First-principles data

Compound	Symmetry	System	Theory	Remark	WF [eV]
MgAgBi	-	(110)-cut slab, t ≈ 12 Å, outermost Ag atoms replaced with Au	HSE06	-	4.05
TaVSi	Pnma	(001) slab, film 15.7 angstroms in thickness	r2SCAN+SOC	-	4.38
Mo3N2	R-3c	(10-11) surface, 6.2 Å film	BEEF-vdW	-	4.35
ZrV$_4$Ru$_5$	P4/mmm	(110) slab, film 6.3 angstroms in thickness	GAM	-	4.31
Ta$_2$CSb$_2$	R-3m	2D sheet, 1-layer slab	LDA	doubtful	4.66
Sc2IrO6	P42/mnm	(001) surface, 14.0 Å film	r²SCAN	-	3.92
Fe$_2$C	Pbcm	(010) slab, film 4.9 angstroms in thickness	GAM	-	4.60
Co2AgAl	P-6m2	(11-20) surface, 5.3 Å film	r2SCAN+rVV10	-	4.30
Nb$_3$MoAl$_2$C$_2$	P3m1	(11-20) slab, film 7.7 angstroms in thickness	HSE06	-	3.59
CaTaIr	P4/nmm	(101) slab, film 11.2 angstroms in thickness	r²SCAN	-	3.76
Ir8Rh	-	(100) film, about 8 Å thick ({110} on the underlying cubic axes), with Co for the outermost Ir	LDA+SOC	-	4.82
Ca$_4$RhAg$_3$	R-3m	(10-10) slab, film 7.3 angstroms in thickness	r²SCAN	-	2.87
L12 MnNi3	Pm-3m	(311) surface, 5.3 Å film	vdW-DF	-	3.99
YCu$_2$Si$_2$	I4/mmm	(100) slab, film 7.9 angstroms in thickness	OFR2	-	4.12
ordered Ta$_{1.5}$Nb$_{0.5}$Mn	P4/mmm	(101) slab, film 11.7 angstroms in thickness	LDA	-	3.72
Y$_2$RhSn	P2$_1$/m	(010) slab, film 3.9 angstroms in thickness	optB88-vdW	-	3.79